Q: What does HSE give for triclinic CaGe2O5?
A: The calculated band gap is 4.62 eV.

Q: What does r2SCAN+U give for Sr2FeCrO5 (space group Pmc21)?
A: The bulk modulus B is 130 GPa.

Task: estimate the RPA, on RPBE's structures result for the (1 1 1) surface of L12 VPt3 (sites: 2).
Answer: CO adsorption energy (RPA) -1.09 eV

Task: estimate the r²SCAN result for Ti2MoB4C (space group P-6m2).
Answer: cell volume per atom 8.9 Å3/atom

Task: estimate the r2SCAN, against HSE06's band edges result for a substitutional Na impurity at the Sr site (NaSr) in Sr3PtTi2O9 (space group P-3c1).
Answer: acceptor transition level of the dopant relative to the valence-band maximum 0.39 eV and depth ΔE of the deepest defect level from the closer of Ec and Ev 0.39 eV

Task: estimate the r2SCANh result for Sr7NiSn8O24 (space group P4mm).
Answer: density 6.32 g/cc and decomposition energy ΔEd (compound minus competing phases) 58 meV per atom

Q: What does r²SCAN give for Ba5NiBi2 (space group Pbam)?
A: The density is 5.84 g/cc, the decomposition energy ΔEd (compound minus competing phases) is 56 meV per atom, the cohesive energy per atom is 3.14 eV per atom and the DOS(EF) is 0.38 per eV per atom.

Q: What does HSEsol give for CaZnIn(OH)S3 (space group P-3m1)?
A: The cell volume per atom is 18.3 Å3/atom.